DFT results

Within r²SCAN, the copper manganese sulfide Cu₄MnS₄ (I4̄2m) is found to have a d ln μ/d ln V of the magnetic moment μ of 0.76 and a K of 81.8 GPa.
Within r²SCAN, the vanadium tin antimonide VSnSb (Fddd) is found to have a d ln μ/d ln V of the magnetic moment μ of 8.93 and a K of 72.3 GPa.
Ti5In (Cmmm) was studied in r²SCAN, where its d ln μ/d ln V of the magnetic moment μ equals 1.50 and its K equals 108 GPa.
Within r²SCAN+rVV10, the barium strontium oxide BaSr₂O (Fd3̄m) is found to have a d ln μ/d ln V of the magnetic moment μ of -0.22 and a K of 25.7 GPa.
Within r²SCAN, intermetallic MnNiRuZn (P4mm) is found to have a d ln μ/d ln V of the magnetic moment μ of 1.12 and a K of 176 GPa.
LaMn2P2 (I4/mmm) was studied in r²SCAN, where its d ln μ/d ln V of the magnetic moment μ equals 0.69 and its K equals 77.7 GPa.
Within r²SCAN, intermetallic Ta₂MnFe₃ (R3̄m) is found to have a d ln μ/d ln V of the magnetic moment μ of 1.92 and a K of 188 GPa.
Within r²SCAN, intermetallic Ti₂Ni₉Pt (P4/mmm) is found to have a d ln μ/d ln V of the magnetic moment μ of 4.27 and a K of 216 GPa.
ZrAu2 (I4/mmm) was studied in r²SCAN, where its d ln μ/d ln V of the magnetic moment μ equals 0.85 and its K equals 157 GPa.
Within r²SCAN, the chromium iron arsenide CrFeAs₄ (P2/m) is found to have a d ln μ/d ln V of the magnetic moment μ of 1.83 and a K of 105 GPa.
Within r²SCAN, intermetallic MnCoZnGa (I4̄2m) is found to have a d ln μ/d ln V of the magnetic moment μ of 0.91 and a K of 123 GPa.
Within r²SCAN, intermetallic CrPd₆In (P4/mmm) is found to have a d ln μ/d ln V of the magnetic moment μ of 0.68 and a K of 163 GPa.
Within r²SCAN, intermetallic Hf₃Co₂Ru (P4/mmm) is found to have a d ln μ/d ln V of the magnetic moment μ of 1.50 and a K of 168 GPa.
Within r²SCAN, intermetallic Sc₈Co₂Sn (C2/m) is found to have a d ln μ/d ln V of the magnetic moment μ of 2.49 and a K of 68.4 GPa.
Within r²SCAN, the bismuth indium oxide Bi₂In₃O₈ (C2/m) is found to have a d ln μ/d ln V of the magnetic moment μ of 5.15 and a K of 120 GPa.
Within r²SCAN, intermetallic Sc₈RhSn₂ (Immm) is found to have a d ln μ/d ln V of the magnetic moment μ of 0.55 and a K of 73.0 GPa.
Within r²SCAN, pentlandite-type Co₈PdS₈ is found to have a d ln μ/d ln V of the magnetic moment μ of 15.3 and a K of 88.2 GPa.
Within r²SCAN, the chromium iridium nitride Cr₂IrN (R3m) is found to have a d ln μ/d ln V of the magnetic moment μ of 1.69 and a K of 228 GPa.
intermetallic MnRuIr₄ (Pmmm) was studied in r²SCAN, where its d ln μ/d ln V of the magnetic moment μ equals 1.33 and its K equals 306 GPa.
intermetallic Ti₂VGa (Ama2) was studied in r²SCAN, where its d ln μ/d ln V of the magnetic moment μ equals 2.04 and its K equals 121 GPa.
Ba3Sr3Zn4 (Amm2) was studied in r²SCAN, where its d ln μ/d ln V of the magnetic moment μ equals -0.27 and its K equals 18.6 GPa.
Sr₅Si₂Bi (I4/mcm) was studied in r²SCAN, where its d ln μ/d ln V of the magnetic moment μ equals -0.32 and its K equals 33.7 GPa.
Within r²SCAN, V7Fe (I4/mmm) is found to have a d ln μ/d ln V of the magnetic moment μ of 11.1 and a K of 156 GPa.
the cobalt platinum germanide CoPt₂Ge₄ (C2/m) was studied in r²SCAN, where its d ln μ/d ln V of the magnetic moment μ equals 2.28 and its K equals 130 GPa.